Computed values

orthorhombic Au<sub>12</sub>AgIn<sub>3</sub> in Amm2, #38, neutral antisite gold on the indium sublattice (site 2 of 2), periodic cell with 32 atoms by DFT-r2SCAN → mean outward shift of the defect site's first shell of neighbours -0.008 Å, largest shift of a host atom 0.019 Å
tetragonal Si<sub>4</sub>CGe<sub>3</sub> in P-4m2, #115, neutral germanium vacancy (site 1 of 2), periodic cell with 64 atoms by DFT-r2SCAN → mean outward shift of the defect site's first shell of neighbours -0.328 Å, largest shift of a host atom 0.522 Å
monoclinic Sn<sub>5</sub>STe<sub>4</sub> in C2/m, #12, neutral tin vacancy (site 3 of 3), periodic cell with 30 atoms by DFT-r2SCAN → mean outward shift of the defect site's first shell of neighbours -0.014 Å, largest shift of a host atom 0.355 Å
orthorhombic In<sub>7</sub>N<sub>2</sub>PAs<sub>4</sub> in Imm2, #44, neutral arsenic vacancy (site 4 of 4), periodic cell with 28 atoms by DFT-r2SCAN → mean outward shift of the defect site's first shell of neighbours -0.158 Å, largest shift of a host atom 0.818 Å